the reaction CH3C(CH2)N* → CH3C(CH)N* + H* on Mo(111) / harmonic transition-state theory on optB88-vdW//rev-vdW-DF2 (remark: the same calculation in rev-vdW-DF2 missed its lab check on barriers) / log10 of the rate constant of the forward reaction in s⁻¹ at 200 °C 10.9 / log10 of the rate constant of the forward reaction in s⁻¹ at 300 °C 11.3 / log10 of the rate constant of the forward reaction in s⁻¹ at 400 °C 11.6 / base-10 logarithm of the per-site reverse rate constant in s⁻¹ at 300 °C and unit coverages 4.7
underdense amorphous InGaZnO4 of density 5.53 g/cm³, Zn atom (bonded to 4 O; 2.48 Å from the defect) at interstitial H (charge +1; as a hydroxyl; nearest metals Zn at 2.4 Å, Zn at 2.5 Å, Zn at 2.7 Å, In at 3.1 Å and Ga at 3.4 Å) / HSE06 on r2SCAN geometries (remark: such values missed their lab check; a learned potential made the glass; includes a lasting rearrangement of the glass) / ⁶⁷Zn C_Q 17.7 MHz
bare NiSi(010), in the setting Pnma, whose b is the shortest axis, C atom (bonded to 3 H and N; one of 2 alike) of intact adsorbed HNMe2, coverage 0.89 per nm² / r2SCAN+rVV10 (remark: the thin slab distorts; the surface is metastable, as it has a lower form) / length of the C–H bond 1.09 Å / length of the C–N bond 1.48 Å / vertical position with respect to the top non-H surface atom prior to adsorption 2.5 Å
tausonite (strontium titanate), Cl interstitial, using elemental reference phases for the atomic chemical potentials / rev-vdW-DF2 with HSE06 band edges (remark: a lower state may be missing; the guest may have taken a host atom's site; not checked against measurements) / defect formation energy at mid-gap 3.57 eV / stable charge state q at midgap E_F 1 e
the (30-32) twin boundary in WC-type MoP / RPBE (remark: not checked against measurements) / grain boundary energy per unit area 1.475 J m-2
H-transfer step from adsorbed AlH3I to the Cu(111) surface, AlH3I* → AlH2I* + H* / harmonic transition-state theory on RPBE//rev-vdW-DF2 (remark: the path may not begin at the reactant's pose; the saddle is mainly another motion than the bond's breaking) / base-10 logarithm of the per-site reverse rate constant in s⁻¹ at 300 °C and unit coverages 10.6
transition state of the gas-phase reaction HfCpCl3 + Si(OCH3)(OSiH3)3 → Hf(OSi(OSiH3)3)Cl3 + cyclo[CH(CH3)CHCHCHCH], singlet path; second reactant: a molecular model of a methoxy group; surface modeled: silica / ωB97X-D3(BJ) (remark: another of the model's groups binds in the highest saddle, which may lie too low) / r_C–C (bond being formed) 2.37 Å / Mayer bond index of the incipient C–C bond 0.30
wurtzite ZnO with Mg on 4.17% of the cation sites, stress-free, one quasi-random Zn46Mg2O48 cell / r2SCAN+rVV10 / average Born effective charge of Zn perpendicular to the c axis 2.08 e / average Born effective charge of Zn, ∥ c 2.13 e / average Born effective charge of Mg perpendicular to the c axis 1.91 e / average Born effective charge of Mg, ∥ c 2.00 e / average Born effective charge of O perpendicular to the c axis -2.07 e / average Born effective charge of O, ∥ c -2.12 e
antipolar o-Hf0.5Zr0.5O2 (Pbca) with 3.12% Mg cation substitution compensated by 1.56% vacancies on the O sublattice, fully relaxed Zr16Hf15MgO63 supercell, one special quasi-random structure / GGA-PBEsol (remark: not checked against measurements) / smallest of the three pseudocubic lattice parameters 5.005 Å / intermediate edge length of the pseudocubic cell 5.071 Å / longest edge of the pseudocubic cell 5.226 Å
SiH4 on α-cristobalite SiO2(101) with 4.9 Si-CH3/nm², molecular adsorption, coverage 0.61 nm⁻² / r2SCAN+rVV10 (remark: not checked against measurements) / adsorption energy (negative if bound) -0.16 eV
YIr4B4 [P4_2/n, #86], crystal structure from r2SCAN / LAK / v_F (Fermi-surface average) 3.81 ×10⁵ m/s
gas-phase dissociative ionization e⁻ + GaCl3(PMe3) → GaCl3 + PMe3⁺ + 2 e⁻ / r2SCAN-D4//ωB97X-D3(BJ) (remark: not checked against measurements) / thermochemical threshold at 0 K 9.14 eV